DFT results

compound, space group, method, remark, E_form [eV atom⁻¹]
monoclinic niobium diarsenide, C2/m, DFT-PBEsol, -, -0.6
tetragonal TaIrNiAl, P4mm, DFT-PBE, doubtful: it includes the strain energy of another functional's geometry, -0.6
CaCu5, P6/mmm, PET-OMat-S (machine-learned potential), -, -0.1
cubic ordered Ba0.25Ca0.75S, Pm-3m, DFT-PBEsol, -, -2.1